DFT results

compound & space group & case & functional & remark & result \\
\hline
IrNaRb$_2$Cl$_6$ & P$\bar{3}$m1, no. 164 & (11$\bar{2}$0) facet, 10.5 Å thick & r²SCAN+SOC & - & surface formation energy 0.18 J/m² \\
YScC3N6 & Cm & - & OFR2 & - & volume per atom 11.7 Å³/atom \\
ordered Zr$_3$Ga$_{0.5}$Al$_{0.5}$ & P$\bar{6}$m2, no. 187 & neutral Zr vacancy (V$_{\mathrm{Zr}}$) (site 1 of 2), supercell size: 24 atoms, reference: pure elements & DFT (PBEsol) & - & formation energy E$_f$ 1.97 eV \\
GaNi$_4$Ta & C2/m, no. 12 & (010) facet, 3.9 Å thick & r²SCAN+rVV10 & doubtful: it includes the strain energy of another functional's geometry & surface formation energy 2.98 J/m² \\
Mo$_4$W$_2$Nb & I4mm, no. 107 & - & r2SCAN meta-GGA & - & volume per atom 16.0 Å³/atom \\
Co$_3$Ru$_3$Ta$_2$ & P4mm, no. 99 & neutral Ru-on-Co antisite defect (Ru$_{\mathrm{Co}}$) (next to 4 Co, 4 Ru and 4 Ta), supercell size: 32 atoms, reference: pure elements & HSE06 hybrid DFT & doubtful: it includes the strain energy of another functional's geometry & formation energy E$_f$ -0.53 eV \\
ZrCoSi & Pnma & (001) surface, 14.1 Å film & DFT-LDA & - & density of states N(E) averaged over approximately E$_F$ ± 0.2 eV 0.844 states/eV per atom \\
Hf3Ge2 & P4/mbm & Au substituting for Hf (6-fold site), 1 in 18 & r2SCAN meta-GGA & - & unit-cell edge length a 7.114 Å; lattice parameter c 3.705 Å; ⟨d$_{NN}$⟩ (dopant site, 6-fold coordination) 2.813 Å; relative variation of the volume per atom -0.017 % \\
In3As2P & Cmc21 & - & SOGGA & - & B$_0$ 60 GPa \\
MoCs$_3$O$_3$F$_3$ & R3, no. 146 & P at the O position (P$_{\mathrm{O}}$), 1-in-9 replacement & B3LYP & - & calculated largest spacing between adjacent energy levels near the Fermi level 1.918 eV; calculated occupied-unoccupied gap 1.918 eV; total spin magnetic moment of the cell 1 Bohr magnetons; largest atomic spin magnetic moment 0.505 Bohr magnetons \\
RbHg2InTe4 & I222 & - & DFT-LDA & - & hole effective mass m$_h$* harmonically averaged over directions 1.191 m₀ \\
Nb8Pd & I4/mmm & neutral Nb vacancy (14-fold site), 27-atom cell & DFT (PBEsol) & - & density of states N(E) averaged over approximately E$_F$ ± 0.4 eV 0.960 states/eV per atom \\
ordered In$_{0.25}$Al$_{0.75}$P$_{0.75}$As$_{0.25}$ & Pmm2, no. 25 & C at the P position (C$_{\mathrm{P}}$) (site 3 of 3), 1-in-12 replacement & DFT-LDA & - & calculated largest spacing between adjacent energy levels near the Fermi level 1.110 eV; calculated occupied-unoccupied gap 0.000 eV \\
GaIn$_5$As$_3$Sb$_3$ & P3m1, no. 156 & neutral In vacancy (V$_{\mathrm{In}}$) (site 4 of 5), supercell of 36 atoms & r2SCAN meta-GGA & - & mean radial shift ⟨Δr⟩ of the defect's first neighbours (negative if inward) -0.212 Å; maximum atomic displacement in the host lattice 0.385 Å \\
Zr2PtNi2 & P4/mbm & (100) surface, 10.3 Å film & DFT-LDA & - & workfunction 3.96 eV \\
GaMg$_3$ & - & (111) thin film, thickness ≈ 12 Å, Al substituted for the outermost Ga & MVS & doubtful & density of states N(E) averaged over approximately E$_F$ ± 0.2 eV 0.314 states/eV per atom \\